Simulation summary

Within PBEsol+SOC + Landauer transport, the (10$\bar{1}$3)[1$\bar{2}$10] symmetric tilt grain boundary of hcp Hf (remark: the same calculation in r2SCAN missed its lab check) is found to have a specific resistance (resistance × area) of 2.61 fΩ m², a 1 − T̄ (T̄ = mean electron transmission probability) of 59.8 % and a Landauer conductance per unit cross-sectional area of 0.2292 ×10¹⁵ S/m².
Within PBEsol + Landauer transport, the Σ3 (44$\bar{5}$)/($\bar{2}$$\bar{2}$7)[1$\bar{1}$0] ATGB in CsCl-type NiAl (remark: the same calculation in r2SCAN missed its lab check on pure metals' clean boundaries) is found to have a specific resistance (resistance × area) of 0.413 fΩ m², an average electron reflection coefficient, incident from the (44$\bar{5}$) grain of 32.3 %, an average electron reflection coefficient, incident from the ($\bar{2}$$\bar{2}$7) grain of 28.1 % and a Landauer conductance per unit cross-sectional area of 0.7306 ×10¹⁵ S/m².
the L12 Al3Sc(111) / 1 atomic plane of rock-salt TiN(001) / L12 Al3Sc(111) junction (listed from the bottom up, matched at 3:10:3 surface cells, strained by up to 2.3%, close-packed rows parallel, the two leads aligned) was studied in r²SCAN + Landauer transport (remark: this method missed its lab check on sharp joins of pure metals; an idealized interface), where its specific resistance (resistance × area) equals 1.72 fΩ m², its 1 − T̄ (T̄ = mean electron transmission probability) equals 48.3 % and its Landauer conductance per unit cross-sectional area equals 0.2802 ×10¹⁵ S/m².
Within PBEsol + Landauer transport, the Σ39 (752)[-111] symmetric tilt grain boundary in bcc Mo (remark: the same calculation in r2SCAN missed its lab check) is found to have a specific resistance (resistance × area) of 0.766 fΩ m², a 1 − T̄ (T̄ = mean electron transmission probability) of 48.5 % and a Landauer conductance per unit cross-sectional area of 0.6333 ×10¹⁵ S/m².
Within r²SCAN + Landauer transport, the asymmetric 38.8° grain boundary (-8 -11 10)/(16 -5 -2) (Σ95) in L12 Al3Sc (remark: this method missed its lab check on pure metals' clean boundaries) is found to have a specific resistance (resistance × area) of 1.92 fΩ m², an average electron reflection coefficient, incident from the ($\bar{8}$ $\bar{1}$1 10) grain of 50.7 %, an average electron reflection coefficient, incident from the (16 $\bar{5}$ $\bar{2}$) grain of 53.2 % and a Landauer conductance per unit cross-sectional area of 0.2707 ×10¹⁵ S/m².
Within r²SCAN + Landauer transport, the bcc W(110) / CsCl-type RhAl(110) junction (listed from the bottom up, matched at 11:6 surface cells, strained by up to 0.9%, each crystal's close-packed rows turned from the last one's by 9°) (remark: this method missed its lab check on sharp joins of pure metals; an idealized interface) is found to have a specific resistance (resistance × area) of 3.97 fΩ m², an average reflection probability R for electrons incident from the lower W side of 79.1 %, an average electron reflection probability on incidence from the upper RhAl of 57.4 % and a Landauer conductance per unit cross-sectional area of 0.1720 ×10¹⁵ S/m².
the Σ3 (110) twist grain boundary in rock-salt TiC was studied in LAK + Landauer transport (remark: the same calculation in r2SCAN missed its lab check on pure metals' clean boundaries), where its specific resistance (resistance × area) equals 29.8 fΩ m², its 1 − T̄ (T̄ = mean electron transmission probability) equals 90.6 % and its Landauer conductance per unit cross-sectional area equals 0.03042 ×10¹⁵ S/m².
the Σ3 (112)[1-10] symmetric tilt grain boundary in fcc Cu was studied in PBEsol + Landauer transport (remark: the same calculation in r2SCAN missed its lab check), where its specific resistance (resistance × area) equals 0.104 fΩ m², its 1 − T̄ (T̄ = mean electron transmission probability) equals 10.5 % and its Landauer conductance per unit cross-sectional area equals 1.010 ×10¹⁵ S/m².
Within r²SCAN + Landauer transport, the fcc Ir(111) / fcc Al(111) junction (listed from the bottom up, strained by up to 1.9%, close-packed rows parallel) (remark: this method missed its lab check; an idealized interface) is found to have a specific resistance (resistance × area) of 0.891 fΩ m², an average reflection probability R for electrons incident from the lower Ir side of 63.9 %, a R̄ (incident from top Al) of 54.2 % and a Landauer conductance per unit cross-sectional area of 0.6620 ×10¹⁵ S/m².
the C11b MoSi$_{2}$(110)/C11b MoSi$_{2}$(110) interface containing 2.8 × 10¹⁴ Cl atoms/cm² (listed from the bottom up, close-packed rows parallel) was studied in PBEsol + Landauer transport (remark: the same calculation in r2SCAN missed its lab check on sharp joins of pure metals; an idealized interface; sensitive to the cell, as the crystal has few channels), where its specific resistance (resistance × area) equals 10.8 fΩ m², its 1 − T̄ (T̄ = mean electron transmission probability) equals 56.7 % and its Landauer conductance per unit cross-sectional area equals 0.05247 ×10¹⁵ S/m².
Within PBEsol+SOC + Landauer transport, the Σ33 (441)[1-10] symmetric tilt grain boundary in fcc Ir (remark: the same calculation in r2SCAN missed its lab check; may include another fault beside the boundary) is found to have a specific resistance (resistance × area) of 0.689 fΩ m², a 1 − T̄ (T̄ = mean electron transmission probability) of 56.8 % and a Landauer conductance per unit cross-sectional area of 0.8243 ×10¹⁵ S/m².
Within LAK + Landauer transport, the Al-terminated θ-CuAl$_{2}$(110)/C/Al$_{2}$-terminated θ-CuAl$_{2}$(110) junction with 3.3 C atoms/nm² (listed from the bottom up, close-packed rows parallel) (remark: the same calculation in r2SCAN missed its lab check on sharp joins of pure metals; an idealized interface) is found to have a specific resistance (resistance × area) of 0.807 fΩ m², a 1 − T̄ (T̄ = mean electron transmission probability) of 41.5 % and a Landauer conductance per unit cross-sectional area of 0.5148 ×10¹⁵ S/m².
Within PBEsol + Landauer transport, the Σ29 (520)[001] symmetric tilt grain boundary in fcc Al (remark: the same calculation in r2SCAN missed its lab check) is found to have a specific resistance (resistance × area) of 0.332 fΩ m², a 1 − T̄ (T̄ = mean electron transmission probability) of 33.4 % and a Landauer conductance per unit cross-sectional area of 1.006 ×10¹⁵ S/m².
Within PBEsol + Landauer transport, the antiphase boundary on (0 0 1) with displacement vector 1/2[1 -1 0] in L12 Al3Lu (remark: the same calculation in r2SCAN missed its lab check on pure metals' clean boundaries) is found to have a specific resistance (resistance × area) of 1.95 fΩ m², a 1 − T̄ (T̄ = mean electron transmission probability) of 54.0 % and a Landauer conductance per unit cross-sectional area of 0.2778 ×10¹⁵ S/m².
Within PBEsol + Landauer transport, the 50° asymmetrical ($\bar{3}$ 0 1)//($\bar{5}$ $\bar{1}$ 8) boundary in C11b-structured WSi$_{2}$ (remark: the same calculation in r2SCAN missed its lab check on pure metals' clean boundaries; a lower structure may exist; sensitive to the cell, as the crystal has few channels) is found to have a specific resistance (resistance × area) of 44.7 fΩ m², an average electron reflection coefficient, incident from the ($\bar{3}$ 0 1) grain of 86.1 %, an average electron reflection coefficient, incident from the ($\bar{5}$ $\bar{1}$ 8) grain of 88.1 % and a Landauer conductance per unit cross-sectional area of 0.01948 ×10¹⁵ S/m².
Within PBEsol + Landauer transport, the Σ51 (551)[1-10] symmetric tilt grain boundary in fluorite NiSi2 (remark: the same calculation in r2SCAN missed its lab check on pure metals' clean boundaries) is found to have a specific resistance (resistance × area) of 1.60 fΩ m², a 1 − T̄ (T̄ = mean electron transmission probability) of 48.3 % and a Landauer conductance per unit cross-sectional area of 0.3024 ×10¹⁵ S/m².
the fcc Cu(111) / bcc W(110) junction (listed from the bottom up, matched at 10:8 surface cells, strained by up to 1.2%, each crystal's close-packed rows turned from the last one's by 6°) was studied in PBEsol + Landauer transport (remark: the same calculation in r2SCAN missed its lab check; an idealized interface), where its specific resistance (resistance × area) equals 2.44 fΩ m², its average reflection probability R for electrons incident from the lower Cu side equals 73.9 %, its R̄ (incident from top W) equals 67.5 % and its Landauer conductance per unit cross-sectional area equals 0.2900 ×10¹⁵ S/m².
the sigma 9 asymmetric [1$\bar{1}$0] tilt boundary between the (771) and ($\bar{5}$$\bar{5}$7) faces of two fcc Rh grains was studied in LAK + Landauer transport (remark: the same calculation in r2SCAN missed its lab check), where its specific resistance (resistance × area) equals 0.403 fΩ m², its average electron reflection coefficient, incident from the (771) grain equals 49.0 %, its average electron reflection coefficient, incident from the ($\bar{5}$$\bar{5}$7) grain equals 47.2 % and its Landauer conductance per unit cross-sectional area equals 1.194 ×10¹⁵ S/m².
the Σ43 (556)[1-10] symmetric tilt grain boundary in bcc Ta was studied in PBEsol + Landauer transport (remark: the same calculation in r2SCAN missed its lab check; a lower structure may exist; may depend on the cell's size), where its specific resistance (resistance × area) equals 1.12 fΩ m², its 1 − T̄ (T̄ = mean electron transmission probability) equals 66.3 % and its Landauer conductance per unit cross-sectional area equals 0.5943 ×10¹⁵ S/m².
the C49 ZrSi2(001) / 7 atomic planes of N-terminated rock-salt TiN(111) / C49 ZrSi2(001) junction (listed from the bottom up, matched at 4:15:4 surface cells, strained by up to 3.8%, each crystal's close-packed rows turned from the last one's by 5° then 5°) was studied in LAK + Landauer transport (remark: the same calculation in r2SCAN missed its lab check on sharp joins of pure metals; an idealized interface; may not be converged; a lower structure may exist), where its specific resistance (resistance × area) equals 8.52 fΩ m², its 1 − T̄ (T̄ = mean electron transmission probability) equals 76.4 % and its Landauer conductance per unit cross-sectional area equals 0.08962 ×10¹⁵ S/m².
the Σ41 (910)[001] symmetric tilt grain boundary in bcc Nb was studied in r²SCAN + Landauer transport (remark: this method missed its lab check; may depend on the cell's size), where its specific resistance (resistance × area) equals 0.385 fΩ m², its 1 − T̄ (T̄ = mean electron transmission probability) equals 42.7 % and its Landauer conductance per unit cross-sectional area equals 1.109 ×10¹⁵ S/m².
the Σ11 (332)[1-10] symmetric tilt grain boundary in bcc W was studied in PBEsol+SOC + Landauer transport (remark: the same calculation in r2SCAN missed its lab check), where its specific resistance (resistance × area) equals 1.96 fΩ m², its 1 − T̄ (T̄ = mean electron transmission probability) equals 60.6 % and its Landauer conductance per unit cross-sectional area equals 0.3101 ×10¹⁵ S/m².
Within r²SCAN + Landauer transport, the fcc Cu(111) / W-terminated W5Si3-type W5Si3(110) junction (listed from the bottom up, matched at 12:2 surface cells, strained by up to 1.8%, close-packed rows parallel) (remark: this method missed its lab check on sharp joins of pure metals; an idealized interface; may not be converged; a lower structure may exist) is found to have a specific resistance (resistance × area) of 2.59 fΩ m², an average reflection probability R for electrons incident from the lower Cu side of 77.7 %, an average electron reflection probability on incidence from the upper W$_{5}$Si$_{3}$ of 51.0 % and a Landauer conductance per unit cross-sectional area of 0.2484 ×10¹⁵ S/m².
Within PBEsol + Landauer transport, the Σ25 (534)[11-2] symmetric tilt grain boundary in CsCl-type RuAl (remark: the same calculation in r2SCAN missed its lab check on pure metals' clean boundaries; its magnetic state is unsure) is found to have a specific resistance (resistance × area) of 1.08 fΩ m², a 1 − T̄ (T̄ = mean electron transmission probability) of 60.0 % and a Landauer conductance per unit cross-sectional area of 0.5532 ×10¹⁵ S/m².
the MnP-type PtSi(010) / 4 atomic planes of hcp Ru(0001) / MnP-type PtSi(010) junction (listed from the bottom up, matched at 3:16:3 surface cells, strained by up to 3.1%, each crystal's close-packed rows turned from the last one's by 8° then 8°) was studied in PBEsol+SOC + Landauer transport (remark: the same calculation in r2SCAN missed its lab check on sharp joins of pure metals; an idealized interface; a lower structure may exist), where its specific resistance (resistance × area) equals 4.04 fΩ m², its 1 − T̄ (T̄ = mean electron transmission probability) equals 61.6 % and its Landauer conductance per unit cross-sectional area equals 0.1525 ×10¹⁵ S/m².
Within PBEsol + Landauer transport, the bcc Mo(110) / Pmmn Cu3Al(100) junction (listed from the bottom up, matched at 10:3 surface cells, strained by up to 1.1%, each crystal's close-packed rows turned from the last one's by 5°) (remark: the same calculation in r2SCAN missed its lab check on sharp joins of pure metals; an idealized interface) is found to have a specific resistance (resistance × area) of 1.52 fΩ m², an average reflection probability R for electrons incident from the lower Mo side of 65.9 %, an average electron reflection probability on incidence from the upper Cu$_{3}$Al of 60.7 % and a Landauer conductance per unit cross-sectional area of 0.4167 ×10¹⁵ S/m².
Within PBEsol + Landauer transport, the Al-terminated θ-CuAl2(110) / 6 atomic planes of rock-salt TiN(001) / Al-terminated θ-CuAl2(110) junction (listed from the bottom up, matched at 5:12:5 surface cells, strained by up to 2.8%, each crystal's close-packed rows turned from the last one's by 16° then 16°) (remark: the same calculation in r2SCAN missed its lab check on sharp joins of pure metals; an idealized interface; may not be converged; a lower structure may exist) is found to have a specific resistance (resistance × area) of 3.20 fΩ m², a 1 − T̄ (T̄ = mean electron transmission probability) of 74.7 % and a Landauer conductance per unit cross-sectional area of 0.2333 ×10¹⁵ S/m².
Within PBEsol + Landauer transport, the Ir/TaN/Ir sandwich with fcc (111) metal and a 11-plane, Ta-terminated B1 TaN(111) interlayer (listed from the bottom up, matched at 4:3:4 surface cells, strained by up to 0.7%, each crystal's close-packed rows turned from the last one's by 30° then 30°, the two leads twinned) (remark: the same calculation in r2SCAN missed its lab check on sharp joins of pure metals; an idealized interface) is found to have a specific resistance (resistance × area) of 1.65 fΩ m², a 1 − T̄ (T̄ = mean electron transmission probability) of 75.8 % and a Landauer conductance per unit cross-sectional area of 0.4606 ×10¹⁵ S/m².
Within PBEsol + Landauer transport, the Σ9 (114)[1-10] symmetric tilt grain boundary in CsCl-type RhAl (remark: the same calculation in r2SCAN missed its lab check on pure metals' clean boundaries) is found to have a specific resistance (resistance × area) of 3.55 fΩ m², a 1 − T̄ (T̄ = mean electron transmission probability) of 62.1 % and a Landauer conductance per unit cross-sectional area of 0.1750 ×10¹⁵ S/m².
Within LAK + Landauer transport, the bcc Mo(110)/melt-quenched Ta$_{3}$SiN$_{2}$/bcc Mo(110) junction with a Ta$_{3}$SiN$_{2}$ thickness of about 10 Å (the lowest in energy of 3 small samples, listed from the bottom up, close-packed rows parallel) (remark: the same calculation in r2SCAN missed its lab check on sharp joins of pure metals; a learned potential made the glass) is found to have a specific resistance (resistance × area) of 3.99 fΩ m², a 1 − T̄ (T̄ = mean electron transmission probability) of 81.6 % and a Landauer conductance per unit cross-sectional area of 0.2048 ×10¹⁵ S/m².
the fcc Rh(111)/CsCl-type IrAl(110) interface (listed from the bottom up, matched at 10:5 surface cells, strained by up to 2.7%, close-packed rows parallel) was studied in PBEsol + Landauer transport (remark: the same calculation in r2SCAN missed its lab check on sharp joins of pure metals; an idealized interface), where its specific resistance (resistance × area) equals 4.27 fΩ m², its average reflection probability R for electrons incident from the lower Rh side equals 92.4 %, its average electron reflection probability on incidence from the upper IrAl equals 49.4 % and its Landauer conductance per unit cross-sectional area equals 0.1661 ×10¹⁵ S/m².
Within LAK + Landauer transport, the MnP-type NiSi(010) / C (7 atoms/nm²) / MnP-type NiSi(010) stack (listed from the bottom up, close-packed rows parallel) (remark: the same calculation in r2SCAN missed its lab check on sharp joins of pure metals; an idealized interface; a lower structure may exist) is found to have a specific resistance (resistance × area) of 3.22 fΩ m², a 1 − T̄ (T̄ = mean electron transmission probability) of 64.1 % and a Landauer conductance per unit cross-sectional area of 0.1992 ×10¹⁵ S/m².